At the PET-OMat-S (machine-learned potential) level, chalcostibite CuSbS₂ (uniaxial [100] strain of +2.4%) shows a lowest zone-center optical phonon frequency (negative if imaginary) of 39.75 1/cm.
At the PET-OMat-S (machine-learned potential) level, chalcopyrite ZnSnP₂ (I4̄2d, tetragonal) (uniaxial [001] strain of -0.8%) shows a lowest zone-center optical phonon frequency (negative if imaginary) of 81.41 1/cm.
According to PET-OMat-S (machine-learned potential), the Ti-Ag-Al compound Ti₂AgAl₃ (Cmmm, orthorhombic) has a lowest zone-center optical phonon frequency (negative if imaginary) of 116.4 1/cm.
According to SevenNet-l3i5 (machine-learned potential), Zr₃SiC (Pm3̄m, cubic) has a lowest zone-center optical phonon frequency (negative if imaginary) of -38.86 1/cm.
According to rVV10, Sb₄O₂S₂TeSe (Cm, monoclinic) (uniaxial [010] strain of -1%) has a lowest zone-center optical phonon frequency (negative if imaginary) of 32.83 1/cm.
According to PBEsol, CaF2 (Pnma) has a lowest zone-center optical phonon frequency (negative if imaginary) of 84.72 1/cm, a Tr(κ_L)/3 at 300 K of 2.438 W/m·K and an isotropic average of the lattice thermal conductivity tensor at 300 K in the absence of isotopic disorder of 2.441 W/m·K. Measurements on CaF2 (fluorite, Fm-3m) find a thermal conductivity of 9.5 W/(m K) (298 K, natural).
According to PBEsol, InGaPSb (P3m1, trigonal) (strained +6.75% in shear between [0001] and [11̄00]) has a lowest zone-center optical phonon frequency (negative if imaginary) of 41.84 1/cm.
At the r2SCAN level, TiSi₃C₄ (Pmm2, orthorhombic) (-0.5% equibiaxial strain in (001)) shows a lowest zone-center optical phonon frequency (negative if imaginary) of 201.0 1/cm, an orientationally averaged electronic relative permittivity ε_r,∞ of 9.155 and an orientationally averaged refractive index in the long-wavelength limit of 3.026.
At the SOGGA level, layered LiNbO₂ shows a lowest zone-center optical phonon frequency (negative if imaginary) of 73.05 1/cm, an orientationally averaged electronic relative permittivity ε_r,∞ of 8.529 and an orientationally averaged refractive index in the long-wavelength limit of 2.920.
According to PET-OMAD-S (machine-learned potential), WGe2 (I4/mmm) has a lowest zone-center optical phonon frequency (negative if imaginary) of 166.8 1/cm.
According to PBEsol, the Ta-Nb-Cu-Al compound TaNbCuAl₃ (R3m, rhombohedral) has a lowest zone-center optical phonon frequency (negative if imaginary) of 122.7 1/cm.
At the MACE-MPA-0 (machine-learned potential) level, Sc2Co2MnRuGe4 (C222) (remark: not the ground state) shows a lowest zone-center optical phonon frequency (negative if imaginary) of 66.70 1/cm.
According to r2SCAN, Cd₂SiTe₄ (I4̄2m, tetragonal) (cell parameters taken from Mg₂SiTe₄) has a lowest zone-center optical phonon frequency (negative if imaginary) of 42.13 1/cm, an orientationally averaged electronic relative permittivity ε_r,∞ of 7.346, an orientationally averaged refractive index in the long-wavelength limit of 2.710 and a n_e − n_o of -0.039.
At the HSE06 level, LaAlSeS (Pm, monoclinic) (under biaxial strain of +1.6% in the (001) plane, other dimensions fixed) shows a lowest zone-center optical phonon frequency (negative if imaginary) of 118.5 1/cm.
According to r2SCAN, Cd₂HgZnSe₄ (cadmium mercury zinc selenide) (Cm, monoclinic) has a lowest zone-center optical phonon frequency (negative if imaginary) of 23.26 1/cm.
According to MACE-MPA-0 (machine-learned potential), the Er-Nb-Al compound ErNbAl₄ (F4̄3m, cubic) has a lowest zone-center optical phonon frequency (negative if imaginary) of 98.70 1/cm.
According to PBEsol, Sc6Pd4AlIn (I4/mmm) has a lowest zone-center optical phonon frequency (negative if imaginary) of 50.52 1/cm.
According to LDA, TaCo2Al (Fm-3m) (-2.25% biaxial strain in the (001) plane) (remark: doubtful) has a lowest zone-center optical phonon frequency (negative if imaginary) of 149.6 1/cm.
According to r2SCAN, Ag2InBSe4 (I-4) has a lowest zone-center optical phonon frequency (negative if imaginary) of 18.65 1/cm.
According to PET-OMat-S (machine-learned potential), HfNb₂C₂N (P3m1, trigonal) has a lowest zone-center optical phonon frequency (negative if imaginary) of 99.72 1/cm.
At the HSE06 level, Li₂Al₂SeS₃ (C2, monoclinic) shows a lowest zone-center optical phonon frequency (negative if imaginary) of 109.6 1/cm.
At the PBEsol level, InGa₅P₅Sb (P3m1, trigonal) shows a lowest zone-center optical phonon frequency (negative if imaginary) of 34.63 1/cm.
According to HSE06, the Ba-Ir-Ni-Cu compound BaIrNiCu (R3m, rhombohedral) (+0.8% equibiaxial strain in (0001)) has a lowest zone-center optical phonon frequency (negative if imaginary) of 44.07 1/cm.
At the PET-OMAD-S (machine-learned potential) level, Ca₂Rh₃As (calcium rhodium arsenide) (R3̄m, rhombohedral) (+0.5% equibiaxial strain in (0001)) shows a lowest zone-center optical phonon frequency (negative if imaginary) of 97.39 1/cm.
According to r2SCAN, BeZnGe2As4 (I-4) (-0.5% uniaxial strain along [110]) has a lowest zone-center optical phonon frequency (negative if imaginary) of 90.36 1/cm.
At the MACE-MPA-0 (machine-learned potential) level, SrNi₂Si₂ (strontium nickel silicide) (I4/mmm, tetragonal) (under biaxial strain of -3.6% in the (001) plane, other dimensions fixed) shows a lowest zone-center optical phonon frequency (negative if imaginary) of 127.0 1/cm.
At the PET-OMAD-S (machine-learned potential) level, Rb₂SiH₆ (Fm3̄m, cubic) (cell parameters taken from Cs₂SiH₆) shows a lowest zone-center optical phonon frequency (negative if imaginary) of 66.35 1/cm.
At the MACE-MPA-0 (machine-learned potential) level, the Ag-Y-Al compound AgYAl (P6₃/mmc, hexagonal) shows a lowest zone-center optical phonon frequency (negative if imaginary) of 45.40 1/cm.
At the r2SCAN level, HfTiO₄ (hafnium titanium oxide) (I4₁md, tetragonal) (+3.6% axial strain along [001] at fixed cross-section) shows a lowest zone-center optical phonon frequency (negative if imaginary) of -137.6 1/cm.
At the MACE-MPA-0 (machine-learned potential) level, Na3VS3Se (R3m) shows a lowest zone-center optical phonon frequency (negative if imaginary) of 51.39 1/cm.
At the PET-OMat-S (machine-learned potential) level, Hg₃Zn₅S₈ (mercury zinc sulfide) (P3m1, trigonal) shows a lowest zone-center optical phonon frequency (negative if imaginary) of 19.60 1/cm, a Tr(κ_L)/3 at 300 K of 1.492 W/m·K, a lattice thermal conductivity perpendicular to the c axis at 300 K of 1.807 W/m·K, a lattice contribution to the c-axis thermal conductivity at 300 K of 0.861 W/m·K and an isotropic average of the lattice thermal conductivity tensor at 300 K in the absence of isotopic disorder of 1.519 W/m·K.
According to r2SCAN, CdIn₄As₄S (R3m, rhombohedral) has a lowest zone-center optical phonon frequency (negative if imaginary) of 30.31 1/cm, a Tr(κ_L)/3 at 300 K of 13.94 W/m·K, a lattice thermal conductivity perpendicular to the c axis at 300 K of 15.02 W/m·K and an isotropic average of the lattice thermal conductivity tensor at 300 K in the absence of isotopic disorder of 14.07 W/m·K.